Computed values

| crystal | symmetry | functional | ΔHf [eV/atom] | expt. |
|---|---|---|---|---|
| CrPCl8 | C2/c | r2SCAN+rVV10 | -1.11 | - |
| BiMnO2F2 | C2/c | r2SCAN+rVV10 | -2.24 | - |
| CaY2HfO6 | R3 | hybrid DFT (HSE06) | -3.54 | - |
| B2O3 (boric oxide) | Cm | r2SCAN+rVV10 | -2.53 | B2O3 (hexagonal, P3121): formation enthalpy -1273.5 kJ/mol (298 K) |
| AgFe2OF5 | Imm2 | hybrid DFT (HSE06) | -2.15 | - |
| Cs2ZnPdCl6 | Fm-3m | DFT (r2SCAN) | -1.51 | - |
| PdPtB | Fdd2 | DFT (r2SCAN) | -0.29 | - |
| LaNi5 (lanthanum pentanickel) | F-43m | DFT (r2SCAN) | -0.04 | LaNi5 (P6/mmm): formation enthalpy -157.8 kJ/mol (298 K, direct reaction calorimetry) |